Simulation summary

compound	space group	theory	remark	energy of mixing from BaCaHf2O6 and BaCaSn2O6 in the I-42m structure [meV/atom]
tetragonal BaCaHfSnO6	I-4	HSE06+D3(BJ)	doubtful: it includes the strain energy of another functional's geometry	-11.48